Computed values

LaHg₂ intermetallic in P6/mmm, no. 191, under biaxial strain of -3% in the (0001) plane by LDA (remark: doubtful) → elastic strain energy 17.48 meV/atom
ordered SrZr₀.₅Ti₀.₅O₃ in Fm3̄m, no. 225, under biaxial strain of +2% in the (111) plane by PBEsol → elastic strain energy 9.536 meV/atom, half-trace of the in-plane stress tensor (compression negative) 6.050 GPa
Chevrel-phase Mo₆AgS₈, uniaxially strained by -0.75% along [11̄00] by PET-MAD-S 1.6 (machine-learned potential) → elastic strain energy 0.157 meV/atom, uniaxial tensile stress (negative in compression) -0.347 GPa
GaAlNAs in P3m1, no. 156, under biaxial strain of -1.6% in the (0001) plane by PET-MAD-S 1.6 (machine-learned potential) → elastic strain energy 4.915 meV/atom, half-trace of the in-plane stress tensor (compression negative) -3.094 GPa
titanium orthosilicate in P2, no. 3, uniaxially strained by -1.2% along [010] by rigid-ion Morse (force field) → elastic strain energy 0.628 meV/atom, uniaxial tensile stress (negative in compression) -1.017 GPa
TiCrN₂ (titanium chromium nitride) in P4/mmm, no. 123, +2.4% biaxial strain in (110), no Poisson relaxation by MACE-MPA-0 (machine-learned potential) → elastic strain energy 13.56 meV/atom, half-trace of the in-plane stress tensor (compression negative) 9.267 GPa
In2CTe in R3m, -1% biaxial strain in the (0001) plane by PBE → elastic strain energy 2.096 meV/atom, half-trace of the in-plane stress tensor (compression negative) -1.265 GPa
antimony triiodide, ultrathin sheet, both in-plane lattice constants changed by -0.8% by LDA → elastic strain energy 0.565 meV/atom, average in-plane stress (tensile positive) -0.212 N/m
Sn3GeSi2N8 in Pm, +1.5% biaxial strain in the (100) plane by r²SCAN → elastic strain energy 5.261 meV/atom, half-trace of the in-plane stress tensor (compression negative) 4.233 GPa
CoNiAl₂ intermetallic in Pmm2, no. 25, +1% uniaxial deformation along [001], cell otherwise fixed by PET-MAD-S 1.6 (machine-learned potential) → elastic strain energy 1.091 meV/atom, uniaxial tensile stress (negative in compression) 2.667 GPa
Ta₂Nb₂CN₃ in I4/mmm, no. 139, under biaxial strain of +1.5% in the (001) plane by PET-OMAD-S (machine-learned potential) → elastic strain energy 10.32 meV/atom, half-trace of the in-plane stress tensor (compression negative) 9.847 GPa
BaSrTiHfO6 in I-4, +2% biaxial strain in the (110) plane, other dimensions held by PBEsol → elastic strain energy 12.48 meV/atom, half-trace of the in-plane stress tensor (compression negative) 7.497 GPa
Pb₂TiSnO₆ (lead titanium tin oxide) in Pmm2, no. 25, under biaxial strain of +1% in the (100) plane by MACE-MPA-0 (machine-learned potential) → elastic strain energy 1.408 meV/atom, half-trace of the in-plane stress tensor (compression negative) 1.584 GPa
K₃Re₂OBr₁₀ in I4/mmm, no. 139, uniaxially strained by -2% along [001] by MACE-MPA-0 (machine-learned potential) → elastic strain energy 0.470 meV/atom, uniaxial tensile stress (negative in compression) -0.209 GPa
CaCH2O3Cl in C2/m, +1% biaxial strain in the (001) plane by PET-MAD-S 1.6 (machine-learned potential) → elastic strain energy 0.948 meV/atom, half-trace of the in-plane stress tensor (compression negative) 1.282 GPa
alpha-cadmium sulphate in Pmn2₁, no. 31, under biaxial strain of +3% in the (100) plane by PBE → elastic strain energy 2.947 meV/atom, half-trace of the in-plane stress tensor (compression negative) 1.505 GPa